First-principles data

When the reaction Si-O + NH3 → Si-NH2 + H-O of one molecule with one Si-O bond in densified amorphous SiO2 network (at one 1.64 Å bond picked for a low transition state, with the attacked Si bonded to 4 O, and the leaving O to 2 Si at an angle of 122° to the bond) is calculated with rev-vdW-DF2 on r2SCAN+rVV10 geometries (remark: the same calculation in r2SCAN+rVV10 missed its lab check on reaction energies; the glass is a bond-switching model), the ΔEr with respect to the isolated gas molecule and the empty glass host (exothermic if < 0) is 0.02 eV.